r2SCAN+D3(BJ) gives orthorhombic Bi2S3 (uniaxial strain ∥ [001]: -2.4%, transverse dimensions constant) an average nearest-neighbor distance of 2.665 Å, a minimum distance from Bi to its nearest neighbors of 2.621 Å and a maximum first-shell Bi–neighbour separation r_max of 3.360 Å.
r2SCAN meta-GGA predicts that Al2PtPd (No. 123) (keeping the Mg2PtPd lattice) has an average nearest-neighbor distance of 2.725 Å and an average Al-site bond length (12 nearest neighbors) of 2.824 Å.
r2SCAN meta-GGA gives ZrTaW2Ge2 (No. 99) (keeping the ZrTaV2Ge2 lattice) an average nearest-neighbor distance of 2.619 Å and an average W-site bond length (8 nearest neighbors) of 2.629 Å.
r2SCAN meta-GGA predicts that MnAl2 (No. 123) (keeping the MnGa2 lattice) has an average nearest-neighbor distance of 2.525 Å and an average Al-site bond length (6 nearest neighbors) of 2.557 Å.
r2SCAN meta-GGA predicts that AgCuAl4 (No. 123) (keeping the AgCuGa4 lattice) has an average nearest-neighbor distance of 2.519 Å and an average Al-site bond length (9 nearest neighbors) of 2.744 Å.
DFT (PBEsol) predicts that NiAs-type CrS (keeping the NbS lattice) has an average nearest-neighbor distance of 2.500 Å and an average Cr-site bond length (6 nearest neighbors) of 2.500 Å.
r2SCAN meta-GGA gives epsilon-FeSi-type NiSi (uniaxial strain ∥ [111]: +2.4%, transverse dimensions constant) an average nearest-neighbor distance of 2.350 Å, a minimum distance from Si to its nearest neighbors of 2.342 Å and a maximum first-shell Si–neighbour separation r_max of 2.454 Å.
r2SCAN meta-GGA predicts that Ag2Zn (No. 139) (under biaxial strain of +2.4% in the (100) plane, other dimensions fixed) has an average nearest-neighbor distance of 2.786 Å, a minimum distance from Zn to its nearest neighbors of 2.786 Å and a maximum first-shell Zn–neighbour separation r_max of 2.919 Å.
r2SCAN meta-GGA predicts that LiAuH2 (No. 166) (uniaxial strain ∥ [0001]: +3%, transverse dimensions constant) has an average nearest-neighbor distance of 1.743 Å, a minimum distance from H to its nearest neighbors of 1.651 Å and a maximum first-shell H–neighbour separation r_max of 1.651 Å.
r2SCAN meta-GGA predicts that WMo (No. 12) (keeping the TaMo lattice) has an average nearest-neighbor distance of 2.758 Å and an average W-site bond length (14 nearest neighbors) of 2.975 Å.
r2SCAN meta-GGA predicts that MgZnS2 (No. 160) (under biaxial strain of -4.5% in the (0001) plane, other dimensions fixed) has an average nearest-neighbor distance of 2.298 Å, a minimum distance from Mg to its nearest neighbors of 2.342 Å and a maximum first-shell Mg–neighbour separation r_max of 2.386 Å.
r2SCAN meta-GGA gives LaNi2 (Fd-3m) (on the lattice of LaRh2) an average nearest-neighbor distance of 2.861 Å and an average Ni-site bond length (6 nearest neighbors) of 2.705 Å.